Calculated properties

## MnP, (100)-oriented slab, roughly 10 Å in thickness, outermost P sites occupied by Te
DFT (PBEsol) results
total magnetic moment per atom: 1.00 μB/atom

## fcc Pd
DFT (PBE) results
electronic density of states near the Fermi level (within about 0.2 eV): 2.096 states/eV per atom
mean magnitude of the group velocity on the Fermi surface: 2.969 10⁵ m/s

## MgCdZnTe3 (space group P3m1), neutral Zn-on-Mg antisite, 24-atom cell
DFT (PBE) results
computed maximum gap around the Fermi energy: 0.888 eV
computed HOMO-LUMO gap: 0.888 eV

## Al(111) surface (space group Fm3̄m), 11.6 Å thick film
DFT (LDA) results
electronic density of states near the Fermi level (within about 0.2 eV): 0.422 states/eV per atom